Ga on Al's site in TiAl3 (space group I4/mmm) (the lowest of the inequivalent sites) was studied in RPBE on r²SCAN geometries (remark: not checked against measurements), where its solution energy (against bulk Ga and bulk Al) equals -0.01 eV.
A carbon–fluorine defect pair (C_O–F_i) in α-quartz SiO2 (space group P3221) (most stable configuration of each charge state) was studied in DFT-HSE06 (remark: not checked against measurements), where its lowest principal value of the elastic dipole (positive if it expands the crystal) (charge +1, Fermi level at the valence band top) equals 0.0 eV, its middle principal value of the elastic dipole (positive if it expands the crystal) (charge +1, Fermi level at the valence band top) equals 3.1 eV and its highest principal value of the elastic dipole (positive if it expands the crystal) (charge +1, Fermi level at the valence band top) equals 4.7 eV.
Within r²SCAN+rVV10, a free-standing Hf0.5Zr0.5O2 slab (parent phase: monoclinic P21/c, orientation: (111), cation layers: 5) (alternating Hf/Zr layers, 1 substitution(s) of 2 F for one O per 49 Å² cell on each side) (remark: not checked against measurements) is found to have an effective coordination number in cation layer 1 (counted from the face with the higher vacuum level) of 5.8, an effective coordination number in cation layer 2 (counted from the face with the higher vacuum level) of 6.7, an effective coordination number in cation layer 3 (counted from the face with the higher vacuum level) of 6.7, an effective coordination number in cation layer 4 (counted from the face with the higher vacuum level) of 6.7 and an effective coordination number in cation layer 5 (counted from the face with the higher vacuum level) of 5.8.
Within PBE0-D3(BJ)//ωB97X-D3(BJ), the reaction Ta(SH)4(g) + e⁻ → Ta(SH)3⁺(g) + SH(g) + 2e⁻ (remark: not checked against measurements) is found to have a thermochemical threshold energy at 0 K of 10.81 eV.
Zr-doped β-Ga2O3 (C2/m, 1.67% of Ga sites substituted, 6.3×10²⁰ cm⁻³) (periodic array of neutral dopants, site beside 6 O, at the undoped r2SCAN lattice, site symmetry m) was studied in DFT-r2SCAN (remark: not checked against measurements), where its mean nearest-neighbor distance of Zr equals 2.094 Å, its shortest nearest-neighbor distance of Zr equals 2.017 Å, its longest nearest-neighbor distance of Zr equals 2.184 Å, its displacement of Zr from the lattice site equals 0.11 Å and its mean nearest-neighbor distance of the replaced atom in the undoped host equals 1.998 Å.
Ru on Al's site in zinc-blende AlP (space group F-43m) was studied in DFT-HSE06, where its highest stable charge equals 1 e and its lowest stable charge equals -1 e.
Within ωB97X-D3(BJ), the oxidative addition reaction RhCl(CO)2 + CH4 → RhH(CH3)Cl(CO)2 in the gas phase is found to have a Hirshfeld charge on the Rh in the product of 0.35 e.
the gas-phase reaction TeEt2 + H2O → TeEt(OH) + C2H6 was studied in PBE0-D3(BJ), where its magnitude of the transition state's imaginary frequency equals 1567 cm-1, its O-H distance in the transition state (breaking bond) equals 1.327 Å, its Te-C distance in the transition state (breaking bond) equals 2.637 Å, its C-H distance in the transition state (forming bond) equals 1.306 Å and its Te-O distance in the transition state (forming bond) equals 2.257 Å.
Within rev-vdW-DF2, the CoSi(100) slab with one Sn atom substituted at the Si site 3.0 Å below its Co/Si-terminated surface (remark: this method missed its lab check on pure metals; the clean slab may be magnetic) is found to have a substitution energy (Sn taken from solid α-Sn, Si returned to solid Si) of 2.31 eV.
Within DFT (LDA), polar orthorhombic (Pca21) ZrO2 with Zn on 6.25% of the cation sites and compensating vacancies on 3.12% of the O sites (zero external stress, one Zr30Zn2O62 SQS supercell, one domain, index 1 for the long axis and 3 for the polar axis, pointing along P relative to fluorite) (remark: not checked against measurements) is found to have an elastic constant C44 of 63 GPa, an elastic constant C55 of 69 GPa and an elastic constant C66 of 89 GPa.
Within LAK + Landauer transport, Al at the [0001]-tilt Σ7 (21-30) symmetric grain boundary in hcp Ru (replacing Ru, 1.64 solute atoms per nm²) (remark: the same calculation in r2SCAN missed its lab check on pure metals' clean boundaries; may not be converged) is found to have a specific resistance added to the clean boundary's of 0.133 fΩ m², a specific resistance of 0.712 fΩ m², a mean electron reflection probability of 51.1 % and a Landauer conductance per area of 0.7181 ×10¹⁵ S/m².
Al on Ti's site in amorphous TiSi (mean over sites) was studied in RPBE on r²SCAN geometries (remark: not checked against measurements; a learned potential made the glass; some hops differ from the host atom's; sites were chosen for an easy hop of the host's atom), where its binding energy to a neighbouring Ti vacancy (positive if they attract) equals -0.08 eV.
Within CCSD(T)//ωB97X-D3(BJ), the electron-induced breakup of a free Sn(OH) molecule into atomic tin, the OH⁺ cation and 2 outgoing electrons (remark: not checked against measurements; an atom's spin-orbit lowering may be too small) is found to have a thermochemical threshold energy at 0 K of 16.64 eV.
Within DD-PBE0 on r²SCAN+rVV10 geometries, rutile-phase TiO2 containing 2 Ga in place of Ti and 1 vacant O site per 8 formula units ((101) film strained to lattice-match RuO2, minimum-energy configuration among those sampled, P1 space group) (remark: not checked against measurements; for one orientation of the dopants) is found to have a calculated band gap of 3.54 eV.
An In atom (bonded to 6 O; to 4 O without the defect; 2.76 Å from the defect) at interstitial H (charge +1; as a hydroxyl; nearest metals Zn at 2.4 Å, Zn at 2.5 Å, Zn at 2.6 Å, In at 2.8 Å and In at 3.6 Å) in amorphous indium gallium zinc oxide with an atomic ratio of In:Ga:Zn = 4:2:3 was studied in HSE06 on r²SCAN geometries (remark: such values missed their lab check, which had only other elements; a learned potential made the glass; includes a lasting rearrangement of the glass), where its quadrupole coupling C_Q of ¹¹⁵In equals -215 MHz.
Within PBEsol ΔSCF on HSE06 geometries, an O atom (bonded to 2 Zr at 2.01 to 2.20 Å and 1 Hf at 2.11 Å; 3.0 Å from the defect's centre; 1.8 Å into the orthorhombic Hf0.5Zr0.5O2 from the interface) at an O vacancy (charge -1; spin moment 1 μB; 0.3 Å into the orthorhombic Hf0.5Zr0.5O2 from the interface) in a stack of interface model of orthorhombic Hf0.5Zr0.5O2(100) on a-SiO2 (remark: atoms' shifts narrowly missed their lab check; one small model of the interface; the alloy is an ordered stand-in; the mean of any spin-split line) is found to have a core-level O 1s binding-energy shift (relative to the mean line inside the orthorhombic Hf0.5Zr0.5O2 without the defect) of -0.24 eV.
the reaction CH2NH* → CHNH* + H* on Al/Ir-terminated IrAl(110) was studied in rev-vdW-DF2 (remark: this method missed its lab check), where its activation barrier from the adsorbed reactant equals 0.53 eV and its energy of the transition state relative to the gas-phase reactant equals -1.13 eV.
An O atom (bonded to 1 In and 2 Ga at 1.85 to 2.15 Å) in amorphous In-Ga-O with In:Ga = 1:1 (quenched sample no. 2, free of defects) was studied in HSE06 on r²SCAN geometries (remark: such values missed their lab check; a learned potential made the glass), where its quadrupole coupling C_Q of ¹⁷O equals 3.61 MHz.
Within harmonic transition-state theory on RPBE//rev-vdW-DF2, SiBr3I(a) → SiBr2I(a) + Br(a) on the Si-terminated (111) face of TiSi2, Strukturbericht C54 (remark: the reactant is unbound in this method, so this means little) is found to have a log10 of the forward rate constant in s⁻¹ (200 °C) of 7.5, a log10 of the forward rate constant in s⁻¹ (300 °C) of 8.4 and a log10 of the forward rate constant in s⁻¹ (400 °C) of 9.0.
Antimony on the arsenic site (SbAs) in ordered In0.75Al0.25As (space group P-43m) (ordered alloy, elemental reference states for all atomic chemical potentials) was studied in rev-vdW-DF2 with HSE06 band edges (remark: not checked against measurements), where its formation energy with Fermi level in mid gap equals 0.66 eV and its most stable charge with Fermi level in mid gap equals 0.00 e.
A Zn atom (neighbours O at 1.93, 1.99 and 1.99 Å; nearest metal Zn at 2.83 Å; 1.96 Å from the defect) at an O vacancy (charge +1; the missing O was bonded to 1 In and 2 Zn; nearest metals Zn at 1.7 Å, Zn at 2.0 Å, In at 2.4 Å, In at 3.4 Å and Zn at 3.6 Å) in amorphous In-Zn-O with In:Zn = 1:1 was studied in HSE06 on r²SCAN geometries (remark: not checked against measurements; a learned potential made the glass; the structure isn't a minimum in HSE06; it may ionize in a larger cell; the isotropic part lacks core polarization; this form is never the stable one in HSE06), where its isotropic ⁶⁷Zn hyperfine coupling equals 194 MHz, its principal ⁶⁷Zn hyperfine value (smallest in size) equals 183 MHz, its principal ⁶⁷Zn hyperfine value (middle in size) equals 186 MHz and its principal ⁶⁷Zn hyperfine value (largest in size) equals 211 MHz.
Within HISS, a single Cl-for-O substitution in a low-density model of amorphous InGaZnO4 at 5.24 g/cm³ (remark: a learned potential made the glass; not checked against measurements) is found to have a standard deviation over sites of the reaction energy of filling the O vacancy (from ½Cl2, charge 0 when empty and +1 when filled, Fermi level at the conduction band minimum) of 0.60 eV and a standard deviation over sites of the reaction energy of filling the O vacancy (from ½Cl2, charge +2 when empty and +1 when filled, Fermi level at the conduction band minimum) of 0.53 eV.
H on N's site in wurtzite AlN (space group P63mc) was studied in r²SCAN with HSE06 band edges, where its highest stable charge equals 2 e.
Within RPBE//rev-vdW-DF2, the CH3NCH2* → CH3NCH* + H* step on the Si-terminated IrSi(011) slab (axes b < a < c) is found to have an activation barrier from the adsorbed reactant of 0.38 eV and an energy of the transition state relative to the gas-phase reactant of -0.46 eV.